Compound & Space group & System & Method & Remark & Result \\
\hline
Mn$_{2}$FeZn & P4/mmm & - & DFT-r2SCAN & doubtful: it relaxed to a cell whose proportions differ from the given one's by over 8% & lowest q = 0 optical phonon frequency ν$_{opt}$ (minus sign if imaginary) 175.9 cm^-1 \\
CsCl3 & R-3m & - & DFT (LDA) & - & cell volume per atom 43.7 Å³ per atom \\
Li$_{2}$BiSbS$_{4}$ & P2/m & - & DFT-PBEsol & without LO-TO splitting & top zone-centre optical mode 277 cm^-1 \\
Ga$_{2}$AlN$_{2}$P & Imm2 & +1.6% biaxial strain parallel to (001) & r2SCAN0 & - & computed band gap 2.12 eV \\
Ti$_{3}$Sn & Pm$\bar{3}$n & - & DFT-PBEsol & - & lowest q = 0 optical phonon frequency ν$_{opt}$ (minus sign if imaginary) 93.12 cm^-1 \\
Sc$_{2}$ZrO & P6$_{3}$/mmc & - & DFT-PBEsol & - & unit cell dimension a 3.146 Å; c-axis length 15.68 Å; mass per unit volume 4.870 g/cm3; avg. NN distance r$_{NN}$ 2.448 Å \\
RuPtAgAl & F$\bar{4}$3m & - & DFT-HSE06 & - & cell volume per atom 14.7 Å³ per atom \\
MgBe4CdTe6 & P3 & - & optPBE-vdW & - & cell volume per atom 26.9 Å³ per atom \\